DFT results

With DFT-PBEsol, we obtain for scandium(III) selenide (space group P2₁/m) a B_0 of 43 GPa.
Calculations on KRhO2 (space group P63/mmc) with DFT-PBEsol yield a computed electronic band gap of 1.23 eV.
Calculations on ordered Ca₂NCl₀.₅I₀.₅ (space group P6̄m2) (-1% uniaxial strain along [11-20]) with evGW@r2SCAN yield a computed smallest valence-to-conduction band gap at the same k-point of 4.196 eV.
With DFT-r2SCAN, we obtain for RhNiCuGa (space group F4̄3m) a volume of 12.3 Å³ per atom.
Calculations on LiCu₂VS₄ (space group P4̄2m) with DFT-HSE06 yield a volume of 22.1 Å³ per atom.
With GAM, we obtain for LaFe2Ge2 (space group I4/mmm) (remark: without LO-TO splitting) an ω_max(Γ) of 314 1/cm.
With PET-OMAD-S (machine-learned potential), we obtain for ScBiSe₃ (space group P2₁/m) a B_0 of 32 GPa.
Calculations on La₂PSe (space group P4/mmm) with optPBE-vdW yield a ρλ perpendicular to the c-axis of 20.36 10⁻¹⁶ Ω m² and a c-axis resistivity scaling figure of merit (ρ_0λ) of 20.88 10⁻¹⁶ Ω m².
Calculations on Y₂Mn₂CoRuGe₄ (space group C222) with DFT-PBEsol (remark: without LO-TO splitting) yield an ω_max(Γ) of 307 1/cm.
Calculations on SrAgP (space group P-6m2) with mBEEF yield an electronic DOS in a window of about ±0.2 eV centered on the Fermi energy of 0.101 states/eV per atom.
With PET-OMat-S (machine-learned potential), we obtain for CaMgCu (space group I4mm) a lowest zone-centre optic mode frequency (negative when imaginary) of 129.0 1/cm.
With EAM (force field), we obtain for NiCu₃Ag₂ (space group P3̄m1) a volume of 13.9 Å³ per atom.